First-principles data

Q: What does derived from Berry phases for the Born charges (r²SCAN+U) give for Mo₂GdLiO₈ (I4̄, #82)?
A: The largest principal Born effective charge of Mo is 5.80 e.

Task: estimate the derived from Berry phases for the Born charges (r²SCAN+U) result for double perovskite MoMnBa₂O₆.
Answer: largest principal Born effective charge of Mo 7.47 e

Q: What does derived from Berry phases for the Born charges (r²SCAN+U) give for Mo₂GdTlO₈ (Pbcn, #60)?
A: The largest principal Born effective charge of Mo is 5.26 e.

Q: What does derived from Berry phases for the Born charges (r²SCAN+U) give for Mo₂LaO₆ (P2₁, #4)?
A: The largest principal Born effective charge of Mo is 7.38 e.

Q: What does derived from Berry phases for the Born charges (r²SCAN+U) give for MoCuO₄-III?
A: The largest principal Born effective charge of Mo is 7.53 e.

Task: estimate the derived from Berry phases for the Born charges (r²SCAN+U) result for Mo₄Gd₂O₁₅ (P1̄, #2).
Answer: largest principal Born effective charge of Mo 8.48 e